- Cl-covered In<sub>0.5</sub>Ga<sub>0.5</sub>As(110) at a coverage of 4.1 Cl atoms/nm², starting from the clean surface, A = 1.46 nm² per surface cell: r²SCAN+rVV10 (remark: a rebuilt layer, which a real surface needn't reach; from a provisional projection; the alloy is an ordered stand-in) mean ICOHP of the intact back bonds to As before the modification (surface Ga bonded to 1 Cl of the added atoms) -5.44 eV, mean ICOHP of the intact back bonds to As after the modification (surface Ga bonded to 1 Cl of the added atoms) -5.03 eV